Calculations on rhombohedral Ta<sub>2</sub>Mn<sub>3</sub>Si in R-3m with SevenNet-l3i5 (machine-learned potential) yield a Hill-averaged shear modulus G<sub>H</sub> of 71.38 GPa, a Young's modulus E in the Hill approximation of 194.3 GPa, an elastic modulus C<sub>11</sub> of 361.1 GPa, an elastic modulus C<sub>12</sub> of 209.2 GPa, an elastic modulus C<sub>13</sub> of 176.0 GPa and an elastic modulus C<sub>33</sub> of 285.3 GPa.